DFT results

HSE06 + spin-orbit coupling gives electrons in AuO (space group C2/c) a peak τ-scaled power factor σS²/τ at 300 K of 17 ×10¹⁰ W/(m K² s), a peak τ-scaled power factor σS²/τ at 600 K of 34 ×10¹⁰ W/(m K² s) and a peak τ-scaled power factor σS²/τ at 900 K of 51 ×10¹⁰ W/(m K² s). HSE06 + spin-orbit coupling predicts that conduction electrons in InAsTe₃ (space group P2₁/m, no. 11) has a peak τ-scaled power factor σS²/τ at 300 K of 6.2 ×10¹⁰ W/(m K² s), a peak τ-scaled power factor σS²/τ at 600 K of 24 ×10¹⁰ W/(m K² s) and a peak τ-scaled power factor σS²/τ at 900 K of 48 ×10¹⁰ W/(m K² s). HSE06 + spin-orbit coupling gives p-type carriers in LiNbO3-type magnesium metastannate a peak τ-scaled power factor σS²/τ at 300 K of 28 ×10¹⁰ W/(m K² s), a peak τ-scaled power factor σS²/τ at 600 K of 41 ×10¹⁰ W/(m K² s) and a peak τ-scaled power factor σS²/τ at 900 K of 43 ×10¹⁰ W/(m K² s). HSE06 + spin-orbit coupling gives p-type carriers in MoGa₂O₆ (space group P4₂/mnm, no. 136) a peak τ-scaled power factor σS²/τ at 300 K of 5.3 ×10¹⁰ W/(m K² s), a peak τ-scaled power factor σS²/τ at 600 K of 13 ×10¹⁰ W/(m K² s) and a peak τ-scaled power factor σS²/τ at 900 K of 24 ×10¹⁰ W/(m K² s). r2SCAN + spin-orbit coupling predicts that conduction electrons in gallium arsenide (space group P4₂/mnm, no. 136) (remark: The undoped crystal's own electrons and holes change the coefficient by 10 μV/K or more up to 10¹⁸ per cm³ at 900 K, and the second set's often at heavier doping and lower temperature too. Those values hang on the gap, and on giving electrons and holes the same relaxation time. r2SCAN usually makes a gap too narrow. HSE06 gives these bands a gap of 1.24 eV) has a peak τ-scaled power factor σS²/τ at 300 K of 11 ×10¹⁰ W/(m K² s), a peak τ-scaled power factor σS²/τ at 600 K of 39 ×10¹⁰ W/(m K² s) and a peak τ-scaled power factor σS²/τ at 900 K of 78 ×10¹⁰ W/(m K² s). HSE06 + spin-orbit coupling gives conduction electrons in sodium lutetium sulfide (space group R3̄m, no. 166) a peak τ-scaled power factor σS²/τ at 300 K of 13 ×10¹⁰ W/(m K² s), a peak τ-scaled power factor σS²/τ at 600 K of 35 ×10¹⁰ W/(m K² s) and a peak τ-scaled power factor σS²/τ at 900 K of 63 ×10¹⁰ W/(m K² s). r2SCAN + spin-orbit coupling gives conduction electrons in Sn₄Sr₄O₁₁ (space group P1, no. 1) a maximum power factor divided by relaxation time at 300 K with a Seebeck coefficient magnitude of at least 100 μV/K of 13 ×10¹⁰ W/(m K² s). r2SCAN + spin-orbit coupling predicts that holes in Rb2Pt3S4 (space group Fmmm) has a maximum power factor divided by relaxation time at 300 K with a Seebeck coefficient magnitude of at least 100 μV/K of 6.9 ×10¹⁰ W/(m K² s). r2SCAN + spin-orbit coupling gives p-type carriers in beta-ErLiO₂ a peak τ-scaled power factor σS²/τ at 300 K of 52 ×10¹⁰ W/(m K² s), a peak τ-scaled power factor σS²/τ at 600 K of 67 ×10¹⁰ W/(m K² s) and a peak τ-scaled power factor σS²/τ at 900 K of 67 ×10¹⁰ W/(m K² s). r2SCAN + spin-orbit coupling predicts that conduction electrons in PbGaO₄B (space group Pnma, no. 62) has a peak τ-scaled power factor σS²/τ at 300 K of 17 ×10¹⁰ W/(m K² s), a peak τ-scaled power factor σS²/τ at 600 K of 31 ×10¹⁰ W/(m K² s) and a peak τ-scaled power factor σS²/τ at 900 K of 41 ×10¹⁰ W/(m K² s). r2SCAN + spin-orbit coupling gives holes in Sr2Mg(BO3)2 (space group R-3m) a peak τ-scaled power factor σS²/τ at 300 K of 6.5 ×10¹⁰ W/(m K² s), a peak τ-scaled power factor σS²/τ at 600 K of 17 ×10¹⁰ W/(m K² s) and a peak τ-scaled power factor σS²/τ at 900 K of 29 ×10¹⁰ W/(m K² s). HSE06 + spin-orbit coupling gives holes in Y2Ag2TeSe3 (space group Cm) a maximum power factor divided by relaxation time at 300 K with a Seebeck coefficient magnitude of at least 100 μV/K of 2.5 ×10¹⁰ W/(m K² s) and a maximum power factor divided by relaxation time at 600 K with a Seebeck coefficient magnitude of at least 100 μV/K of 7.1 ×10¹⁰ W/(m K² s). HSE06 + spin-orbit coupling gives electrons in BaAl2Ge2 (space group Pnma) a peak τ-scaled power factor σS²/τ at 300 K of 3.9 ×10¹⁰ W/(m K² s), a peak τ-scaled power factor σS²/τ at 600 K of 12 ×10¹⁰ W/(m K² s) and a peak τ-scaled power factor σS²/τ at 900 K of 20 ×10¹⁰ W/(m K² s). HSE06 + spin-orbit coupling gives p-type carriers in Pt₃Cs₂S₄ (space group Fmmm, no. 69) a peak τ-scaled power factor σS²/τ at 300 K of 6.8 ×10¹⁰ W/(m K² s), a peak τ-scaled power factor σS²/τ at 600 K of 12 ×10¹⁰ W/(m K² s) and a peak τ-scaled power factor σS²/τ at 900 K of 13 ×10¹⁰ W/(m K² s). HSE06 + spin-orbit coupling predicts that p-type carriers in tetragonal thallium indium diselenide (space group I4/mcm, no. 140) has a peak τ-scaled power factor σS²/τ at 300 K of 3.6 ×10¹⁰ W/(m K² s), a peak τ-scaled power factor σS²/τ at 600 K of 9.1 ×10¹⁰ W/(m K² s) and a peak τ-scaled power factor σS²/τ at 900 K of 15 ×10¹⁰ W/(m K² s). HSE06 + spin-orbit coupling gives electrons in K3Si(NO3)F6 (space group P63/mmc) (remark: The electrons are so heavy that they may hop rather than move in bands, which the calculation assumes) a peak τ-scaled power factor σS²/τ at 300 K of 4.2 ×10¹⁰ W/(m K² s), a peak τ-scaled power factor σS²/τ at 600 K of 4.3 ×10¹⁰ W/(m K² s) and a peak τ-scaled power factor σS²/τ at 900 K of 3.4 ×10¹⁰ W/(m K² s).